Simulation summary

Compound, Space group, Case, measured, Theory, Remark, Result
hexagonal TaTi5, P6/mmm, -, -, PBEsol, -, electronic DOS in a window of about ±0.2 eV centered on the Fermi energy 1.145 states/eV per atom
Ni7Cu2, C2/m, on the lattice of Pd7Cu2, -, WC, -, electronic DOS in a window of about ±0.2 eV centered on the Fermi energy 1.986 states/eV per atom; spin polarization P close to the Fermi level -79.75 %; maximum local spin moment 0.676 Bohr magnetons
tetragonal Cr2Ge2Np, I4/mmm, -, -, PBEsol, -, electronic DOS in a window of about ±0.2 eV centered on the Fermi energy 1.717 states/eV per atom; spin polarization P close to the Fermi level 77.65 %; maximum local spin moment 3.422 Bohr magnetons
orthorhombic ordered CdS0.6Se0.4, Immm, +2.25% shear strain between [001] and [100], -, PBEsol, -, electronic DOS in a window of about ±0.2 eV centered on the Fermi energy 0.201 states/eV per atom; E(ε) − E(0) 1.437 meV/atom; shear component of the stress tensor 0.994 GPa
tetragonal LaRu2Si2, I4/mmm, -, -, LDA+U, -, electronic DOS in a window of about ±0.2 eV centered on the Fermi energy 0.420 states/eV per atom
Fe2Pd2Ni5, C2/m, +3% biaxial strain in the (010) plane, -, r2SCAN, -, electronic DOS in a window of about ±0.2 eV centered on the Fermi energy 0.700 states/eV per atom; spin polarization P close to the Fermi level -61.40 %; maximum local spin moment 3.257 Bohr magnetons; E(ε) − E(0) 11.16 meV/atom; avg. in-plane stress (+ = tension) 4.590 GPa
tetragonal Fe2Ga3Pt, P4/mmm, -, -, WC, -, electronic DOS in a window of about ±0.2 eV centered on the Fermi energy 0.800 states/eV per atom; maximum local spin moment 0.000 Bohr magnetons
cubic CoRh3, Pm-3m, -0.75% uniaxial strain along [110], -, PBEsol, -, electronic DOS in a window of about ±0.2 eV centered on the Fermi energy 1.529 states/eV per atom; ⟨vF⟩ 3.350 10⁵ m/s; spin polarization P close to the Fermi level 3.56 %; maximum local spin moment 1.762 Bohr magnetons; magnetocrystalline anisotropy energy (positive for an easy axis) 0.000 meV/atom; magneto-crystalline anisotropy energy (MAE) per volume (positive values favour an easy axis) -0.003 MJ/m³
Cu3Au-type Pt3Ti, -, -2% uniaxial strain along [110], -, PBEsol, doubtful, electronic DOS in a window of about ±0.2 eV centered on the Fermi energy 0.451 states/eV per atom; ⟨vF⟩ 2.491 10⁵ m/s
Nb2W4Mo3, P-3m1, -, -, r2SCAN+rVV10, -, electronic DOS in a window of about ±0.2 eV centered on the Fermi energy 0.435 states/eV per atom
TaNbSe, P4mm, -, -, LDA, -, electronic DOS in a window of about ±0.2 eV centered on the Fermi energy 0.616 states/eV per atom
tetragonal B2CPt2Y, I4/mmm, -1% uniaxial strain along [001], -, r2SCAN, -, "electronic DOS in a window of about ±0.2 eV centered on the Fermi energy 0.332 states/eV per atom; E(ε) − E(0) 1.319 meV/atom; σ (uniaxial, tension positive) -3.225 GPa"
PbSiC2, R3m, -, -, HSE06, -, electronic DOS in a window of about ±0.2 eV centered on the Fermi energy 0.147 states/eV per atom
rhombohedral C5Si2Ti2W, R3m, at 10 GPa, -, TM, -, electronic DOS in a window of about ±0.2 eV centered on the Fermi energy 0.320 states/eV per atom
cubic Fe3Pt, Pm-3n, spins up-up-down, "Fe3Pt (ordered fcc, Pm-3m): ordered moment = 2.7 μB (for Fe)", BEEF-vdW, -, electronic DOS in a window of about ±0.2 eV centered on the Fermi energy 1.064 states/eV per atom; spin polarization P close to the Fermi level 4.42 %; maximum local spin moment 2.834 Bohr magnetons; energy relative to the FM-initialized state 174.1 meV per Fe atom
rhombohedral CMn2Zn, R-3m, -, -, LDA, -, electronic DOS in a window of about ±0.2 eV centered on the Fermi energy 0.688 states/eV per atom; ⟨vF⟩ 2.222 10⁵ m/s; spin polarization P close to the Fermi level 8.54 %; maximum local spin moment 1.894 Bohr magnetons
TiRu2Al5, Cm, -, -, HSE06, -, electronic DOS in a window of about ±0.2 eV centered on the Fermi energy 0.431 states/eV per atom
tetragonal ordered W0.6Mo0.4Ru, P4/mmm, on the lattice of Nb3Mo2Ru5, -, r2SCAN, -, electronic DOS in a window of about ±0.2 eV centered on the Fermi energy 1.030 states/eV per atom
cubic CmPt2, Fd-3m, at 12 GPa, -, PBEsol, -, electronic DOS in a window of about ±0.2 eV centered on the Fermi energy 0.492 states/eV per atom; maximum local spin moment 6.635 Bohr magnetons
rhombohedral C3MoNTi3, R3m, -, -, HSE06, -, electronic DOS in a window of about ±0.2 eV centered on the Fermi energy 0.293 states/eV per atom
orthorhombic CoSnV2, Immm, -, -, WC, -, electronic DOS in a window of about ±0.2 eV centered on the Fermi energy 0.933 states/eV per atom; ⟨vF⟩ 2.821 10⁵ m/s
NiRu7, P-6m2, -0.5% biaxial strain in the (10-10) plane, -, r2SCAN, -, electronic DOS in a window of about ±0.2 eV centered on the Fermi energy 1.081 states/eV per atom; E(ε) − E(0) 1.454 meV/atom; avg. in-plane stress (+ = tension) -3.191 GPa
hexagonal CoPd3, P63/mmc, -, "CoPd3 (phase not stated): ordered moment = 2 μB (for Co, neutron diffraction)", PBEsol, -, electronic DOS in a window of about ±0.2 eV centered on the Fermi energy 1.391 states/eV per atom; spin polarization P close to the Fermi level -73.90 %; maximum local spin moment 2.083 Bohr magnetons
trigonal Al2Fe7, P-3m1, -, -, PBEsol, -, electronic DOS in a window of about ±0.2 eV centered on the Fermi energy 0.864 states/eV per atom; spin polarization P close to the Fermi level -20.00 %; maximum local spin moment 2.269 Bohr magnetons